DFT results

- AgMg₂InTe₄ (I4̄2m, No. 121): r2SCAN+rVV10 average volume per atom 33.6 Å³/atom
- Sr₃₂V₇MoN₃₂ (P1, No. 1): DFT (r2SCAN) crystal density 4.56 g/cm^3, decomposition energy ΔEd (compound minus competing phases) 23 meV per atom, atomization energy per atom 4.55 eV per atom
- Sc₅Sb₃ (Pnma, No. 62): r2SCAN+rVV10 shear modulus 46 GPa, Young's modulus of elasticity 116 GPa
- TiNb₃Al₂C₂ (P3m1, No. 156), (101̄0) face: the study of adsorption in HSE06 (starting from r2SCAN's structures) HSE06 ΔE_ads(O) -2.399 eV
- Mg₂IrCu₃ (R3̄m, No. 166), (022̄1) face: DFT (r2SCAN) electron work function 4.18 eV
- ZrVCo (Amm2, No. 38): DFT (r2SCAN) magnetic moment per atom 0.00 μB/atom
- PrScO3 (Pnma), (010) surface, against: GaN: band alignment (HSE06, as a correction to r2SCAN) (remark: 4f levels left out) barrier height for electron injection from GaN (HSE06) 3.95 eV, HSE06 valence band offset (hole barrier) from GaN -1.04 eV, lower of the HSE06 electron and hole injection barriers from GaN -1.04 eV
- Cu₂ZnSnTe₃Se (P1, No. 1): hybrid DFT (HSE06) computed lowest direct bandgap 0.68 eV, computed fundamental gap including spin–orbit effects 0.43 eV
- CoSnAs (P2₁/c, No. 14): r2SCAN+rVV10 ΔEf -0.10 eV per atom
- Y4Sb3 (I-43d), no spin: DFT (r2SCAN) ΔEf -1.18 eV per atom
- Cu₃IO₄ (Fm3̄m, No. 225): DFT (r2SCAN) average volume per atom 12.5 Å³/atom
- Sr₂CuCrO₃S (P4/nmm, No. 129): r2SCAN+rVV10 magnetic moment per atom 0.00 μB/atom